| Formula | Symmetry | Case | measured | Theory | Remark | Result |
|---|---|---|---|---|---|---|
| Ca2SnO4 | Pbam | - | - | DFT-r2SCAN | - | ρ_calc 4.79 g/cm³; ΔE vs. competing phases -28 meV per atom; cohesive energy 5.40 eV/atom |
| InO | Pm-3m | - | - | G₀W₀@r²SCAN | - | G0W0/r2SCAN relative band narrowing at EF -3 %; width of the occupied bands in r²SCAN-based single-shot GW 8.12 eV; quasiparticle renormalization factor Z at EF from G₀W₀ on top of r²SCAN 0.668 |
| TlSc4Se3 | P63/mmc | - | - | DFT-PBEsol | - | volume per atom 20.8 A^3/atom |
| ordered Mg0.5Cd0.5Te | I-42d | temperature: 600, bands: hse06, carriers: electrons, doping: 19 | - | perturbation theory (r²SCAN) | - | clamped-ion permittivity ε∞ used for AMSET transport calculations 6.0 |
| scheelite-type ZrSiO4 | - | - | ZrSiO4 (zircon, I41/amd): thermal conductivity 6.1 W/(m K) (ceramic) | Boltzmann equation in r²SCAN | - | fraction of the phonon thermal conductivity carried by interband tunneling at 300 K (r2SCAN BTE) 2.03 %; κL anisotropy (max/min) at 300 K from the r²SCAN phonon BTE 1.50; r2SCAN phonon thermal conductivity κph in the direction of poorest heat conduction at 300 K 12.1 W/m-K; ⟨Γ/ω⟩ (phonon BTE, r2SCAN, 300 K) 0.84 %; isotropic average of the lattice thermal conductivity tensor at 300 K (Boltzmann transport, r2SCAN meta-GGA) 16.21 W/m-K |
| Cu7Ag3 | P4/mmm | - | - | r²SCAN+rVV10 | - | bulk modulus K 144 GPa |
| MgMo2O7 | P2/c | - | - | r²SCAN+U | - | net spin moment 0.00 μB/atom |
| Ti2Pt | I4/mmm | - | - | r²SCAN, Reuss's bound at 300 K | - | bulk modulus (Reuss bound) at 300 K calculated with r²SCAN 165.4 GPa |
| BaCu2GeS4 | P3121 | temperature: 300, mass of: Ba, mass: 87.6 | - | Boltzmann equation in the hybrid HSE06, with Ba's mass set to 87.6 | - | coherence fraction κC/κL at 300 K (HSE06 phonon BTE, one element's mass changed) 14.54 %; relative contribution of four-phonon processes to the scattering of heat-carrying modes at 300 K, from the HSE06 Boltzmann transport equation with the atomic mass of one element modified 9.8 %; MFP above which phonons carry half of the heat at 300 K (HSE06 Boltzmann transport, mass of one element altered) 41.4 nm; lattice thermal conductivity along the a axis at 300 K from the Boltzmann transport equation using HSE06, with the mass of one element altered 1.54 W/m-K; b-axis lattice thermal conductivity κ_lat at 300 K with mass substitution on one element (HSE06, phonon BTE) 1.54 W/m-K; lattice thermal conductivity along the c axis at 300 K (BTE, HSE06) with the atomic mass of one element altered 1.39 W/m-K |
| Zn2SiO4 | I-42d | - | - | MPB, on r²SCAN with the gap of HSE06 | - | minimum pitch between two waveguides at 1550 nm 3776 nm |
| SrLa2Te4 | I-42d | (312) surface | - | r²SCAN+rVV10 | - | surface energy 0.70 J/m2 |
| Mg2TaN2 | P-3m1 | - | - | r²SCAN+rVV10 | - | formation energy -0.96 eV/atom |
| Ti5Ru | P4/mmm | (110) surface | - | DFT-r2SCAN | - | surface energy 1.92 J/m2 |
| Mn2VAl | Fm-3m | - | - | DFT-r2SCAN | - | bulk modulus K 106 GPa |
| delafossite AgAlO2 | R-3m | - | - | full matrix elements in PBEsol, on HSE06's bands | - | electron mobility μe (full matrix elements) 130 cm²/(V s) |
| TmMn2O5 | Pbam | gap: HSE06, wavelength: 365, thickness: 500 | - | an independent-particle absorption spectrum (r²SCAN, shifted to HSE06's gap) | 4f levels left out | calculated offset of the absorption edge above Eg 0.04 eV; n(365 nm) 2.57; birefringence value (Δn) at λ = 365 nm 0.340 |